formula & case & theory & remark & change in specific resistance relative to the clean grain boundary [fΩ m²] & resistance-area product [fΩ m²] & average probability of electron reflection [%] & area-normalized Landauer conductance [×10¹⁵ S/m²] \\
\hline
interstitial F at the Σ3 (111)[1-10] symmetric tilt grain boundary in CsCl-type NiAl & 7.04 solute atoms per nm² & PBEsol + Landauer transport & the same calculation in r2SCAN missed its lab check on pure metals' clean boundaries; the solute changed the boundary's structure; may not be converged & 0.983 & 1.66 & 64.3 & 0.3866 \\
fcc Cu Σ11 (113)[1-10] symmetric tilt GB with F at the boundary & replacing Cu, 4.72 solute atoms per nm² & LAK + Landauer transport & the same calculation in r2SCAN missed its lab check on pure metals' clean boundaries; may not be converged & 0.5 & 0.567 & 39.1 & 0.6892 \\
S at the (10-12)[1-210] symmetric tilt grain boundary in hcp Ru & replacing Ru, 1.46 solute atoms per nm² & LAK + Landauer transport & the same calculation in r2SCAN missed its lab check on pure metals' clean boundaries; may not be converged & 0.041 & 0.591 & 50.8 & 0.8599 \\
Cl solute at a symmetric Σ11 (113)/[1-10] tilt boundary in BCC Mo & interstitial solute, areal density 3.04 nm⁻² & PBEsol + Landauer transport & the same calculation in r2SCAN missed its lab check on pure metals' clean boundaries; the solute changed the boundary's structure; may not be converged & 0.367 & 1.18 & 59.8 & 0.5054 \\
interstitial F at the (112)[1-10] symmetric tilt grain boundary in C11b MoSi2 & 1.22 solute atoms/nm² & r²SCAN + Landauer transport & this method missed its lab check on pure metals' clean boundaries; may not be converged; sensitive to the cell, as the crystal has few channels & -5.8 & 9.00 & 53.9 & 0.05991 \\
Si at the symmetric Σ9 (221)[1-10] tilt GB in Ir (fcc) & interstitial solute, areal density 1.13 nm⁻² & LAK + Landauer transport & the same calculation in r2SCAN missed its lab check on pure metals' clean boundaries; may not be converged & 0.036 & 0.710 & 57.8 & 0.8135 \\
W substituting for Cu at the (101)[010] symmetric tilt grain boundary in θ-CuAl2 & 4.34 solute atoms per nm² & PBEsol + Landauer transport & the same calculation in r2SCAN missed its lab check on pure metals' clean boundaries; a lower structure of the clean boundary exists; the solute changed the boundary's structure; may not be converged & 1.58 & 2.22 & 69.2 & 0.3116 \\
N at the Σ7(321)[-111] symmetric tilt GB in fcc Rh & interstitial solute, areal density 1.23 nm⁻² & LAK + Landauer transport & the same calculation in r2SCAN missed its lab check on pure metals' clean boundaries; may not be converged & -0.006 & 0.489 & 53.2 & 1.089 \\